When KTl₃Te₂SeS [P2₁] is calculated with r²SCAN+rVV10, the theoretical E_g^dir is 1.05 eV.